Computed values

Task: estimate the MS1 result for the (10-10) face of Na3Sr3Sb2Bi in P-62m (d_slab = 21.3 Å).
Answer: E_vac − E_VBM 2.78 eV

Q: What does HISS+SOC give for a sheet of Li2SeI6 in R-3 (2 layers)?
A: The E_vac − E_VBM is 6.98 eV.

Q: What does HSE06 give for the (10-10) face of CsNiI3 in P63/mmc (d_slab = 20.5 Å) (remark: not the ground state)?
A: The E_vac − E_VBM is 5.50 eV.

Q: What does PBEsol give for the (100) surface of InAl5As6 in C2 (18.3 Å film)?
A: The E_vac − E_VBM is 5.29 eV.

Q: What does BEEF-vdW give for a sheet of In2Ga2Se5Te in Cm (2 layers) (remark: doubtful)?
A: The E_vac − E_VBM is 5.93 eV.

Task: estimate the PBEsol result for Cr substituting for Mn in a sheet of CaMnCl4 (1 in 6).
Answer: E_vac − E_VBM 5.23 eV

Task: estimate the LDA result for the (010) face of InGa2AsSb2 in Cm (d_slab = 4.3 Å).
Answer: E_vac − E_VBM 5.05 eV

Task: estimate the PBEsol result for the (010) face of RbAgH2Br4 in I222 (d_slab = 4.0 Å).
Answer: E_vac − E_VBM 5.90 eV

Q: What does HISS give for a film with its surfaces parallel to the (101) planes of RbIF (approximately 8 Å thick, indexed in the ordered unit cell, with K on the outermost Rb sites)?
A: The E_vac − E_VBM is 5.50 eV.

Task: estimate the HSE06 result for the (001) face of VNbO4 in I41/a (d_slab = 5.1 Å).
Answer: E_vac − E_VBM 6.11 eV

Task: estimate the PBEsol result for the (010) face of YSeO3F in P21/m (d_slab = 14.0 Å).
Answer: E_vac − E_VBM 6.75 eV

Q: What does HSE06+D3 give for an ultrathin sheet of Sb6STe8 in Cm (1 ML) (remark: doubtful)?
A: The E_vac − E_VBM is 5.41 eV.

Task: estimate the HSEsol result for a (010) film of Al2Si2O7 (about 12 Å thick (on the ordered crystal's own axes), with Sc for the outermost Al).
Answer: E_vac − E_VBM 6.70 eV

Q: What does LDA give for the (100) face of WTiO4 in P21212 (d_slab = 9.3 Å)?
A: The E_vac − E_VBM is 5.68 eV.

Q: What does HSE06 give for the (001) surface of CaO2 in Immm (11.4 Å film)?
A: The E_vac − E_VBM is 4.78 eV.

Task: estimate the WC result for the (001) surface of BaTeS3 in Pnma (11.0 Å film).
Answer: E_vac − E_VBM 4.61 eV

Q: What does SG4 give for the (010) face of CdHg2S2Se in Cmc21 (d_slab = 10.9 Å)?
A: The E_vac − E_VBM is 5.45 eV.

Q: What does r2SCAN+D3(BJ)-ATM give for the (11-20) face of BeZn3S2Se2 in R3m (d_slab = 7.6 Å)?
A: The E_vac − E_VBM is 6.25 eV.

Q: What does GAM give for the point defect Ga_Al in a sheet of AlAsSiS (substitution level 1/12) (remark: doubtful)?
A: The E_vac − E_VBM is 5.68 eV.

Task: estimate the PBEsol result for the (0001) surface of Ti3AsSe3 in P63/m (7.0 Å film).
Answer: E_vac − E_VBM 4.49 eV

Task: estimate the LDA result for the (010) face of RbCl2F in Cm (d_slab = 6.9 Å).
Answer: E_vac − E_VBM 6.11 eV

Task: estimate the HISS+SOC result for the (11-20) face of HgZn2S2Se in P3m1 (d_slab = 7.9 Å).
Answer: E_vac − E_VBM 6.72 eV

Task: estimate the mBEEF result for the (10-10) face of Sr3P2 in P-3m1 (d_slab = 17.6 Å).
Answer: E_vac − E_VBM 3.73 eV

Q: What does PBEsol+D3 give for the (001) face of CsAuTeSe2 in C2/c (d_slab = 3.6 Å)?
A: The E_vac − E_VBM is 4.67 eV.

Q: What does HSE06 give for the (11-20) face of GaAl2N2P in P3m1 (d_slab = 6.7 Å)?
A: The E_vac − E_VBM is 5.49 eV.

Q: What does HSE06 give for the (101) surface of Rb2PdI6 in I4/m (6.3 Å film)?
A: The E_vac − E_VBM is 6.18 eV.

Task: estimate the HLE17 result for the (100) face of ordered Mg0.4Cd0.6Te in I-4m2 (d_slab = 9.2 Å).
Answer: E_vac − E_VBM 6.83 eV

Q: What does r2SCAN+SOC give for the (001) surface of Pb3S2I2 in C2/m (16.2 Å film)?
A: The E_vac − E_VBM is 5.68 eV.

Task: estimate the HSE06 result for the (010) face of Cu2ZnSiS3Te in Cm (d_slab = 11.3 Å).
Answer: E_vac − E_VBM 6.21 eV

Task: estimate the PBEsol result for the (10-10) face of Ca6Sn2O in P-3m1 (d_slab = 11.9 Å).
Answer: E_vac − E_VBM 3.57 eV

Task: estimate the PBEsol result for the (010) surface of InAlPAs in Cm (8.2 Å film).
Answer: E_vac − E_VBM 5.34 eV

Q: What does r2SCAN+D3(BJ) give for the (001) face of Ca3VN3 in Cmcm (d_slab = 7.5 Å)?
A: The E_vac − E_VBM is 2.99 eV.